Calculated properties

r2SCAN run on Ga4Al3As4Sb3 (P1, no. 1), Ge(As) center (site 3 of 4), 1 in 8 finished: a = 4.113 Å, cell parameter along the b axis = 9.366 Å, c = 10.23 Å, mean dopant–neighbour distance over the 4 closest atoms = 2.446 Å, relative variation of the volume per atom = 0.087 %